compound; case; method; result
pre-reaction complex of the gas-phase ligand exchange RhHCl2 + BH3 → RhH2Cl + BH2Cl; on the triplet surface; ωB97X-D3(BJ); "Rh–Cl distance (bond broken in the reaction) 2.21 Å; Rh-Cl MBO (bond broken on reaction) 1.00; B–H distance (bond broken in the reaction) 1.35 Å; B-H MBO (bond broken on reaction) 0.58; rhodium–hydrogen distance for the bond that the reaction forms 1.76 Å; bond order (Mayer) of the Rh–H bond formed on going from reactants to products 0.35"
protonolysis reaction RhCl(PF3)2 + CH3CH(CH3)OH → Rh(CH3CH(CH3)O)(PF3)2 + HCl in the gas phase; -; ωB97X-D3(BJ); "Rh–Cl bond distance (reacting bond, first reactant) 2.26 Å; Mayer bond order (MBO) of the reactive Rh–Cl bond in the first reactant 0.86; Hirshfeld atomic charge on rhodium in reactant 1 0.13 e; reacting H-O bond distance in reactant 2 0.96 Å; H-O Mayer BO (reacting bond, reactant 2) 0.98"